First-principles data

Compound  Symmetry  Case  Functional  Remark  Result
tetragonal AgBiOSe  No. 129  -  PBEsol  -  electron effective mass 0.15 m_e
M'-lutetium orthotantalate  -  -  r²SCAN  without LO-TO splitting  maximum zone-center phonon frequency (no LO-TO splitting) 823 cm-1
monoclinic ordered BBr0.5I2.5  No. 6  under 2 GPa  r2SCAN+rVV10  -  calculated lowest direct bandgap 2.844 eV
Ag2CuRu  I-4m2  -  PBEsol  -  Drude ħω_p (rms average over x, y and z) 3.102 eV; Drude plasma frequency for light polarized in the basal plane 3.235 eV; c-axis Drude plasma frequency 2.816 eV; ρ_0λ averaged over transport directions 13.29 10⁻¹⁶ Ω m²; basal-plane resistivity scaling figure of merit (ρ_0λ) 12.63 10⁻¹⁶ Ω m²; (ρλ)_c 14.85 10⁻¹⁶ Ω m²
trigonal Sc4Al2CN  No. 164  -  r²SCAN  -  phonon-limited in-plane resistivity ρ_ab at 300 K 57.98 μΩ cm; c-axis electron-phonon resistivity at 300 K 2088 μΩ cm; electron-phonon coupling strength λ 1.032; mean free path of electrons at 300 K 2.118 nm
cubic CaLaPdAg  No. 216  -  r²SCAN  -  electron-phonon coupling strength λ 0.489; mean free path of electrons at 300 K 5.321 nm
trigonal Ge3Si2C  No. 156  biaxially strained by -0.5% in the (10-10) plane  GFN1-xTB (tight binding)  -  near-Fermi-level density of states (DOS, window half-width ≈ 0.2 eV) 0.129 states/eV per atom; E_strained − E_unstrained 0.182 meV/atom; mean in-plane stress σ_∥ (positive = tensile) -0.275 GPa
rhombohedral SrBiSbSnO6  No. 146  -  PBEsol  -  highest Gamma-point phonon wavenumber of the calculated cell 578.8 cm-1